First-principles data

crystal & symmetry & system & method & remark & result & experiment \\
\hline
beta-AuSe & No. 12 & (010) surface, film thickness 3.7 Å & PBEsol & - & mean nearest-neighbour distance 2.420 angstrom; film thickness measured between the outermost atomic centers 2.925 angstrom; minimum interatomic distance 2.406 angstrom & - \\
rhombohedral In₅N₂P₃ & No. 160 & (112̄0) surface, film thickness 7.8 Å & MACE-MPA-0 (machine-learned potential) & - & surface energy σ 0.45 J m-2 & - \\
3R graphite (C) & - & Cᵢ× defect, 32-atom supercell, referenced to the pure elements & r2SCAN+rVV10 & doubtful: it includes the strain energy of another functional's geometry & energy of formation 7.41 eV & - \\
trigonal Al₂NP & No. 156 & (112̄0) surface, film thickness 5.2 Å & LDA & doubtful: it includes the strain energy of another functional's geometry & surface energy σ 1.00 J m-2 & - \\
monoclinic O₆SeTe & No. 5 & nanosheet, 1-layer slab & PBE+D3(BJ) & - & cleaving energy 0.23 J m-2 & - \\
Ge3Si3N8 & Cc & In substituting for Ge (site 1 of 3), 1 in 6 & SevenNet-0+D3(BJ) (machine-learned potential) & - & substitution energy E_sub 2.83 eV & - \\
PdSe2 & Pa-3 & As substituting for Se, 1 in 16 & r2SCAN & - & DOS within ~0.4 eV of EF 0.527 states/eV per atom & - \\
cubic CaGeMg & No. 216 & (110) surface, film thickness 19.2 Å & r2SCAN & - & electron affinity (EA) 2.88 eV & - \\
monoclinic AlBIn₂P₄ & No. 8 & - & PET-OMat-S (machine-learned potential) & - & volume 20.8 Å^3/atom & - \\
IrO2 & P42/mnm & (100) surface, 9.1 Å film & PBE & - & work function 6.26 eV & - \\
monoclinic Ge₃Si₁₁ & No. 8 & Va_Ge× defect (site 2 of 3), 56-atom supercell & PBEsol & - & calculated energy gap between occupied and unoccupied states 0.000 eV & - \\
B20 CoSi & P213 & (001) surface, 4.4 Å film & PBE & - & work function 4.61 eV & CoSi (P213): work function = 4.87 eV (polycrystal) \\